Simulation summary

cubic CsRbTe [F-43m, #216] by r²SCAN => static relative permittivity 6
hexagonal AlB2 (aluminum diboride) [P6/mmm, #191], +1% uniaxial strain along [0001], other dimensions held by MACE-MPA-0 (machine-learned potential) => lowest Γ-point phonon frequency excluding acoustic modes (imaginary reported as negative) 241.5 cm⁻¹
monoclinic NiBi2 [C2/m, #12], at 1 GPa by GGA-PBEsol => cell volume per atom 23 A^3/atom
monoclinic Sc2S3 (scandium(III) sulfide) [C2/m, #12] by r²SCAN => lowest Γ-point phonon frequency excluding acoustic modes (imaginary reported as negative) 128.6 cm⁻¹, average κL at 300 K 5.324 W/m·K, mean phonon thermal conductivity κph at 300 K, excluding phonon-isotope scattering 5.339 W/m·K
tetragonal Sr2RhAg [P4/mmm, #123] by PET-OMAD-S (machine-learned potential) => elastic tensor component C44 24.75 GPa, Voigt-Reuss-Hill Poisson ratio ν_VRH 0.302, longitudinal wave velocity of the polycrystalline aggregate 3.294 km s⁻¹, transverse sound velocity vt of the polycrystalline aggregate 1.755 km s⁻¹, θD from the mean sound velocity 199.6 K
cubic AuPd2 [Fm-3m, #225] by HSE12 => cell volume per atom 19 A^3/atom
Na2Rh [Fm-3m], at 4 GPa by r²SCAN => net magnetic moment μ 0.0 μB per atom
LiAgAl2Se4 [I-42m] by r²SCAN (remark: without LO-TO splitting) => highest optical phonon frequency at Γ 411 cm⁻¹